Calculated properties

We ran DFT (r2SCAN) on LaY2Pd [Pnma] and found that its magnetization is 0.087 T and its spin polarization at EF is 28 %.
We ran DFT (r2SCAN) on Ba₂Pt₄ZnGe₃ [P4̄m2] and found that its Ba 5d PDOS at EF (states/eV/Ba atom) is 0.59, its Pt 5d PDOS at EF (states/eV/Pt atom) is 0.36, its Zn 3d PDOS at EF (states/eV/Zn atom) is 0.011, its Ge 4s PDOS at EF (states/eV/Ge atom) is 0.051 and its Ge 4p PDOS at EF (states/eV/Ge atom) is 0.69.
We ran r2SCAN+rVV10 on CaLa2Te3 [P-3m1] and found that its total DOS at the Fermi energy calculated with SOC is 0.46 per eV per atom.
We ran DFT (r2SCAN) on InGa₃Sn [P1̄] and found that its 44 component of the elastic stiffness tensor in Voigt notation is 24.0 GPa, its 55 component of the elastic stiffness tensor in Voigt notation is 20.5 GPa, its 66 component of the elastic stiffness tensor in Voigt notation is 16.2 GPa, its 14 component of the elastic stiffness tensor in Voigt notation is -6.2 GPa, its 15 component of the elastic stiffness tensor in Voigt notation is -0.3 GPa and its 16 component of the elastic stiffness tensor in Voigt notation is -2.5 GPa.
When YMgRh₄Ga₂ [P4/mmm] is calculated with DFT (r2SCAN), the Bader volume averaged over Y sites is 12.4 Å3, the Bader volume averaged over Mg sites is 5.0 Å3, the Bader volume averaged over Rh sites is 19.4 Å3 and the Bader volume averaged over Ga sites is 13.2 Å3.
When LaRhH₄ [Immm] is calculated with DFT (r2SCAN), the formation energy relative to the convex hull is 0.0 meV/atom, the cohesion energy is 3.73 eV/atom and the ρ is 6.19 g/cm³.
We ran DFT (r2SCAN) on Fe₆Pd₁₂Au [R3̄] and found that its computed SOC-corrected band gap is 0.00 eV.
When Pd12AlSb3 [P4/mmm] is calculated with DFT (r2SCAN), the Drude plasma energy ħΩ_p is 3.19 eV, the r.m.s. Fermi speed is 3.57 ×10⁵ m/s, the ρ0λ product is 19.1 ×10⁻¹⁶ Ω m², the ωp,min is 2.54 eV, the ωp,max is 3.47 eV and the ρλ product along the best axis is 16.1 ×10⁻¹⁶ Ω m².
We ran DFT (r2SCAN) on ScNi₂Al₂ [P4/nmm] and found that its Vzz at the Sc nucleus is 2.46 ×10²¹ V/m², its EFG asymmetry parameter η at the Sc site is 0.00, its modulus of the scandium nuclear quadrupole coupling e²Qq/h is 13.1 MHz and its position of the highest-frequency peak in the scandium NQR spectrum is 2.81 MHz.
When BiMgF₅ [C2/c] is calculated with DFT (r2SCAN), the modulus of elasticity in shear is 28.9 GPa, the Young's modulus is 77.0 GPa, the Poisson ratio (ν) is 0.33, the ρ is 5.19 g/cm³, the modulus of hydrostatic compression is 75.6 GPa and the universal anisotropy is 4.4.
When LiFeSi₂O₆ pyroxene [P2₁/c] is calculated with r2SCAN+U, the formation energy per atom is -2.68 eV/atom.
When TiV₂Mo₆ [C2/m] is calculated with DFT (r2SCAN), the average Bader charge of Ti is 1.14 e, the average Bader charge of V is 0.59 e and the average Bader charge of Mo is -0.39 e.